loss of one F atom from adsorbed SiF2N(CH3)2 to the surface, forming SiFN(CH3)2* and F*, on Si-terminated TaSi2(10-12); rev-vdW-DF2 (remark: this method missed its lab check); energy barrier for the surface reaction from the adsorbed initial state: 1.14 eV
NiSi in Pnma, free-standing 3.06 nm thick (001) film, 44 atomic layers, both faces Si-terminated and cut 0.59 Å above the next Ni layer, 300 K, current along [010], by projection on atomic spheres; DFT-r2SCAN (remark: a slightly lower magnetic state may exist); layer-resolved ballistic conductance fraction (layer 7 from the top, Ni plane): 3.5 %; layer-resolved ballistic conductance fraction (layer 8 from the top, Si plane): 0.9 %; layer-resolved ballistic conductance fraction (layer 9 from the top, Si plane): 0.8 %; layer-resolved ballistic conductance fraction (layer 10 from the top, Ni plane): 3.2 %; layer-resolved ballistic conductance fraction (layer 11 from the top, Ni plane): 3.4 %; layer-resolved ballistic conductance fraction (layer 12 from the top, Si plane): 0.8 %
aqueous [Pb(C6H4N3)(H2O)5]⁺ ion, roughly pentagonal pyramidal, singlet, ligand bound by 1 ring N; ligand, in any protonation state: benzotriazole; B3LYP-D4/C-PCM with no outer waters; d(O–H) of the most positively charged hydrogen: 0.971 Å; vibrational ZPE: 566.2 kJ mol⁻¹; lead coordination number (CN): 6
the gas-phase ion-pair formation e⁻ + TeO → Te⁺ + O⁻ + e⁻; PBE0-D3(BJ)//ωB97X-D3(BJ) (remark: not checked against measurements); thermochemical onset at 0 K: 11.31 eV